Simulation summary

DFT (r2SCAN) predicts that NaLi3Nb4O12 (Im-3, cubic) has a distance to the next valence band of 0.00 eV.

DFT (r2SCAN) gives IrAl3 (P4_2/mnm, tetragonal) a resistivity times mean free path along worst axis of 277 ×10⁻¹⁶ Ω m².

DFT (r2SCAN) gives Hf2C (P-3m1, trigonal) a states at the Fermi level of 0.57 per eV per atom.

DFT (r2SCAN) gives ZrRuAl (Cmcm, orthorhombic) a colour CIELAB (L*) of 76, a colour CIELAB (a*) of -3, a colour CIELAB (b*) of 2 and a colour CIELAB (C*) of 4.

DFT (r2SCAN) predicts that LaScSn6 (P4/mmm) has an electrons per atom (filled shells, Sn 5s) of 1.5, a band centre from the Fermi level (filled shells, Sn 5s) of -7.11 eV, an electrons per atom (filled shells, Sn 5p) of 2.5 and a band centre from the Fermi level (filled shells, Sn 5p) of -3.20 eV.

r2SCAN+U shifted to the HSE06 gap predicts that Ni2SiO4 (Pnma, orthorhombic) has a refractive index at 589 nm (along a) of 1.84, a refractive index at 589 nm (along b) of 1.85 and a refractive index at 589 nm (along c) of 1.88. Experimentally, Ni2SiO4 (Pnma) has a refractive index of 1.987 (orthorhombic, at 589 nm, middle principal value).

DFT (r2SCAN) predicts that LaGaSi (P6_3/mmc, hexagonal) has a reflectance (450 nm) of 41 %, a reflectance (550 nm) of 50 %, a reflectance (633 nm) of 53 % and a reflectance (650 nm) of 53 %.

GW (G₀W₀@r2SCAN) gives InVSbF6 (P3) a calculated least direct gap of 3.27 eV, a calculated band gap with spin-orbit coupling of 3.07 eV, a distance between the two spins' valence tops of 1.97 eV, a distance between the two spins' conduction bottoms of 0.06 eV, a quasiparticle weight at valence top of 0.69 and a quasiparticle weight at conduction bottom of 0.80.

DFT (r2SCAN) gives Ca3PdPt (P21/c) a mean Bader charge (Ca) of 1.30 e, a mean Bader charge (Pd) of -1.92 e and a mean Bader charge (Pt) of -1.98 e.

r2SCAN+rVV10 predicts that Zr(NH3)F4 (P-1, triclinic) has an energy above hull of 0.0 meV/atom, a cohesive energy of 4.86 eV/atom and a density of 3.55 g/cm³.

DFT (r2SCAN) gives SrMgZn (P4/nmm, tetragonal) an electrons per atom (filled shells, Zn 3d) of 10 and a band centre from the Fermi level (filled shells, Zn 3d) of -7.20 eV.

DFT (r2SCAN) predicts that Ni3V2Se8 (Pbam) has an electron density of states mass of 2.5 m_e, an effective density of conduction states at 300 K of 9.7e+19 per cm³, a distance to the next conduction band of 0.00 eV, a hole mass of 1.8 m_e, a hole density of states mass of 3.8 m_e and an effective density of valence states at 300 K of 1.8e+20 per cm³.

r2SCAN+rVV10 gives C6H12MgO14P2 (P-1, triclinic) a distance to the next valence band of 0.05 eV.

DFT (r2SCAN) predicts that Ti3NiRh2GaAl2 (Amm2, orthorhombic) has a bulk modulus of 171 GPa.

DFT (r2SCAN) predicts that GaNb3O9 (Pmc2_1, orthorhombic) has a hole mass (along a) of 1.8 m_e, a hole mass (along b) of 2.0 m_e and a hole mass (along c) of 12 m_e.

r2SCAN+rVV10 gives WMo3Te2Se4S2 (P3m1, trigonal) a shear modulus of 34.5 GPa, a Young's modulus of 84.4 GPa, a Poisson ratio of 0.22, a density of 7.26 g/cm³, a hydrostatic bulk modulus of 39.7 GPa and a universal anisotropy index of 3.6.

DFT (r2SCAN) predicts that AcAg2InF8 (P2/m, monoclinic) has a field gradient Vzz (Ag) of 3.97 ×10²¹ V/m², a field gradient's asymmetry (Ag) of 0.66, a field gradient Vzz (In) of 13.0 ×10²¹ V/m², a field gradient's asymmetry (In) of 0.45, a quadrupole coupling size (In) of 242 MHz and a highest NQR line (In) of 39.6 MHz.

DFT (r2SCAN) gives ZrRuPtIn (I-4m2, tetragonal) an interband ε2 (0.5 eV) of 12, an interband ε2 (0.75 eV) of 13, an interband ε2 (1 eV) of 14, an interband ε2 (1.25 eV) of 15, an interband ε2 (1.5 eV) of 17 and an interband ε2 (2 eV) of 26.

r2SCAN+rVV10 shifted to the HSE06 gap predicts that Pb6O4(BO3)(NO3) (Pmmn, orthorhombic) has a refractive index at 589 nm (along a) of 2.11, a refractive index at 589 nm (along b) of 2.27 and a refractive index at 589 nm (along c) of 2.23.

DFT (r2SCAN) predicts that AlAsO4 (Cmcm, orthorhombic) has an energy above hull of 34 meV/atom, a cohesive energy of 5.11 eV/atom and a density of 4.39 g/cm³. Measurements on AlAsO4 (trigonal, P3121) find a density of 3.36 g/cm³ (293 K, X-ray density).

DFT (r2SCAN) gives Sc6Si2BiSe3 (C2/m, monoclinic) a volume of 21.8 Å³/atom.

DFT (r2SCAN) predicts that YFe2Si2 (I4/mmm, tetragonal) has a colour CIELAB (L*) of 73, a colour CIELAB (a*) of 0.00, a colour CIELAB (b*) of 7 and a colour CIELAB (C*) of 7.

hybrid DFT (HSE06) predicts that Tl3NbSe2S2 (Fmm2, orthorhombic) has a calculated least direct gap of 2.32 eV, a calculated band gap with spin-orbit coupling of 2.01 eV and a calculated least direct gap with spin-orbit coupling of 2.12 eV.

DFT (r2SCAN) gives recoil-free γ-ray resonance absorption by antimony-121 in PdPtSbO6 (C2/c, monoclinic) an isomer shift against InSb (Sb) of 6.41 mm/s, a quadrupole coupling (Sb) of -3.24 mm/s, a field gradient Vzz (Sb) of 7.39 ×10²¹ V/m² and a field gradient's asymmetry (Sb) of 0.48.